Cs3PtGe4 in P4_2/mcm; r2SCAN+rVV10; net moment 0.00 μB per atom
SrIn in Pm-3m; r2SCAN, from the optical spectrum; plasma energy of the free electrons 5.68 eV
RuOs3AlSi3 in R3; r2SCAN meta-GGA; density 12.14 g/cm³; energy above competing phases 32 meV/atom; cohesive energy 6.50 eV/atom; states at Fermi level 0.40 per eV per atom
TmPd2Si2 in I4/mmm; r2SCAN meta-GGA; volume 16.6 Å³ per atom
NaTlTe2 in I4/mcm; r2SCAN+rVV10; energy of formation -0.51 eV per atom
Li2ThMoN4 in I-42m; r2SCAN meta-GGA; net moment 0.00 μB per atom
ordered Mg0.8Zn0.2PtGe in I-4; GGA-PBEsol; net moment 0.00 μB per atom
HfTiNBr2 in P3m1; r2SCAN meta-GGA; volume 18.7 Å³ per atom